DFT results

Compound; Symmetry; Case; Theory; Remark; Machine-learned force field (MLFF) energy of side-by-side CO dissociation products at MLFF-optimized geometries [eV]
HfCuGe; Pnma; (010) surface; PET-MAD, on structures that it relaxed and DFT didn't; on (010), C next to Cu, Ge and Hf, O to Cu and Hf; -2.95